At the r2SCAN level, orthorhombic CePtSn [Pnma] shows an unscreened Drude plasma frequency ħω_p of 2.10 eV, a lowest principal unscreened plasma frequency of 1.86 eV, a solar absorptance of an opaque sample of 50 %, a visible transmittance T_vis at a film thickness of 10 nm of 28 % and a mean imaginary dielectric constant ε₂ due to interband transitions at wavelengths of 800 to 2500 nm of 26.
According to r²SCAN+U, trigonal FeScIrO6 [P-31c] has a hole effective mass in the ab plane of 2.7 mₑ and a c-axis hole mass m_h,c of 2.6 mₑ.
At the r²SCAN+U level, VO2 [C2/m] shows an effective density of states in the valence band at 300 K of 2.6e+19 per cm³, a valence-band separation E_v1 − E_v2 within the VBM spin channel of 1.14 eV and a splitting between the highest spin-up and highest spin-down valence states of 1.94 eV.
At the r²SCAN+U level, orthorhombic Ni5MnO4(BO3)2 [Pmc21] shows a D_calc of 5.28 g/cm3.